{"formula": "double perovskite ZrLa2MgO6", "case": "substitutional barium impurity at the lanthanum site, 1 in 8", "xc": "r2SCANh", "calculated widest band gap in the vicinity of the Fermi level [eV]": 4.600, "calculated energy separation between the highest filled and lowest empty states [eV]": 1.119, "net spin magnetic moment per cell [μB]": 1, "maximum local spin moment [μB]": 0.701}
{"formula": "orthorhombic MnKF3", "sg": "Pnma, no. 62", "case": "substitutional nickel impurity at the manganese site, 1 in 8", "xc": "DFT-HSE06", "remark": "not the ground state", "calculated widest band gap in the vicinity of the Fermi level [eV]": 3.895, "calculated energy separation between the highest filled and lowest empty states [eV]": 3.895, "net spin magnetic moment per cell [μB]": 37, "maximum local spin moment [μB]": 4.466}
{"formula": "Mn2InTaO6", "sg": "R3", "case": "neutral Mn-on-In antisite, 40-atom cell", "xc": "r2SCAN+rVV10", "remark": "doubtful: the run may have ended in a false, metastable or unconverged electronic or spin state", "calculated widest band gap in the vicinity of the Fermi level [eV]": 1.898, "calculated energy separation between the highest filled and lowest empty states [eV]": 0.000}
{"formula": "CdPbS2", "sg": "P1, no. 1", "case": "neutral sulfur-on-lead antisite (site 3 of 3), 24-atom cell", "xc": "HISS", "calculated widest band gap in the vicinity of the Fermi level [eV]": 1.885, "calculated energy separation between the highest filled and lowest empty states [eV]": 1.885}